DFT results

β-Si$_{3}$N$_{4}$(10$\bar{1}$0) functionalized with NH$_{2}$ at 4.5/nm² and NH at 4.5/nm², band of the N-H stretch of hydrogen-bonded NH2 bonded to Hf and Si (one mode per cell) at the reacting site after the step N-H* + Hf(NMe2)4 → N-Hf(NMe2)3* + HNMe2, 1.3 nm² cell by DFT (PBEsol) (remark: not checked against measurements; the product may have lower forms; rough, from few k-points) => infrared intensity per cell, sum of the two in-plane polarizations 1300 km/mol
α-cristobalite SiO$_{2}$(101) with a single-silanol surface concentration of 4.9 × 10¹⁴ cm⁻², reaction O-GaEt2* + N2O → O-GaEt(OEt)* + N2 (oxidant's insertion; following O-H* + GaEt3 → O-GaEt2* + C2H6; the grafted Ga is bonded to one O and one OH of the surface), 1.63 nm² cell by transition-state theory on RPBE//r2SCAN+rVV10 (remark: not checked against measurements) => log10 of the barrier-crossing rate in s⁻¹ per vacant site from the gas phase at 100 °C and 1 Torr -21.3, log10 of the barrier-crossing rate in s⁻¹ per vacant site from the gas phase at 200 °C and 1 Torr -16.1, log10 of the barrier-crossing rate in s⁻¹ per vacant site from the gas phase at 300 °C and 1 Torr -12.6, log10 of the barrier-crossing rate in s⁻¹ per vacant site from the gas phase at 400 °C and 1 Torr -10.2